Simulation summary

Q: What does PBEsol+DMFT give for a Ta-on-Nb substitution (Ta_Nb) in NbPt₅Pd₂ in I4/mmm (1-in-5 replacement)?
A: The largest local d moment surviving at long times in the paramagnet is 0.046 μ_B and the maximum equal-time d-shell moment is 1.692 μ_B.

Task: estimate the DFT-PBEsol result for the (10-10) surface of ScAgSn in P63mc (11.8 Å film).
Answer: computed energy gap 0.00 eV

Task: estimate the MS1 result for the (100) surface of LaFeCN in P4/nmm (5.4 Å film) (remark: doubtful: it includes the strain energy of another functional's geometry).
Answer: E_surf 1.41 J m⁻²

Q: What does DFT-HSE06 give for a Hg-on-In substitution (Hg_In) in Mg₂InPN₄ in Pmn2₁ (1-in-8 replacement)?
A: The substitution energy is 3.46 eV.

Q: What does DFT-r2SCAN give for Cu substituting for Au (next to 6 Al and 4 Au) in Au3Al2 in Pnma (1 in 24)?
A: The unit cell dimension a is 11.97 Å, the b lattice parameter is 3.666 Å, the c lattice constant is 7.993 Å, the ⟨dNN⟩ (dopant site, 10-fold coordination) is 2.711 Å and the relative variation of the volume per atom is -0.837 %.

Q: What does DFT-HSE06 give for Zr₂In (001) in C2/m (slab thickness = 13.8 Å)?
A: The workfunction is 3.56 eV.

Q: What does DFT-PBEsol give for a (100) thin film of CaRuCuSi₂ (roughly 8 Å in thickness, outermost Ca sites occupied by Mg)?
A: The workfunction is 4.48 eV.

Q: What does DFT (LDA) give for Cs₂MoOCl₅ (100) in I4mm (slab thickness = 7.2 Å)?
A: The EA is 4.62 eV.